Within HSE06 (partly with r²SCAN force constants) + T-matrix and Boltzmann transport, a Ta$_{Al}$ center in AlN (charge +2, no free-carrier scattering, 1e20 defects/cm³) (remark: the same calculation in r2SCAN missed its lab check on dopants that give free carriers; the defect's scattering is probably a little low) is found to have a mean phonon relaxation rate due to defect scattering at 2 THz of 8.5 ns⁻¹, a mean phonon relaxation rate due to defect scattering at 3 THz of 210 ns⁻¹, a mean phonon relaxation rate due to defect scattering at 4 THz of 440 ns⁻¹, a mean phonon relaxation rate due to defect scattering at 6 THz of 120 ns⁻¹, a mean phonon relaxation rate due to defect scattering at 8 THz of 95 ns⁻¹ and a mean phonon relaxation rate due to defect scattering at 12 THz of 120 ns⁻¹.